Computed values

- diamond (carbon), sodium substitutional (Na_C), neutral, 3 unpaired electrons: PBEsol (remark: from a small supercell, whose images affect the defect strongly; rough, as a distortion around the defect is nearly unstable) on-site force constant of Na (softest direction) 15.7 eV/Å², on-site force constant of Na (intermediate direction) 18.8 eV/Å², on-site force constant of Na (stiffest direction) 18.8 eV/Å²